DFT results

According to r2SCAN, N2TaV in P-6m2 (+2% (0001) biaxial strain, out-of-plane dimension fixed) has a density of states N(E) averaged over approximately EF ± 0.2 eV of 0.073 states/eV per atom, a ΔE vs. the undeformed cell of 19.26 meV per atom and an average in-plane normal stress (+ tensile, − compressive) of 15.35 GPa. According to LAK, AgAuSn8 in C222 has a density of states N(E) averaged over approximately EF ± 0.2 eV of 0.407 states/eV per atom. At the PBE level, CN4Nb3Zr2 in Immm ((001) plane strained biaxially by -1%) (remark: doubtful: the k-mesh, or the interpolation on it, may be too coarse) shows a density of states N(E) averaged over approximately EF ± 0.2 eV of 0.414 states/eV per atom. At the PBE level, GeSi4C4Sn in P3m1 shows a density of states N(E) averaged over approximately EF ± 0.2 eV of 0.138 states/eV per atom. At the rev-vdW-DF2 level, PbTe3Ti in R3m shows a density of states N(E) averaged over approximately EF ± 0.2 eV of 0.569 states/eV per atom. At the optB88-vdW level, LaPb2Ru3 in P6/mmm (under 3 GPa) shows a density of states N(E) averaged over approximately EF ± 0.2 eV of 1.099 states/eV per atom, a degree of spin polarisation around EF of -12.06 % and a largest local magnetic moment (spin contribution) of 0.192 Bohr magnetons. According to PBE, CNVZr in P3m1 (using the VNbCN cell parameters) has a density of states N(E) averaged over approximately EF ± 0.2 eV of 0.755 states/eV per atom and an average Fermi velocity of 2.483 10⁵ m/s. According to PW91, TiSSe in P63mc has a density of states N(E) averaged over approximately EF ± 0.2 eV of 0.269 states/eV per atom.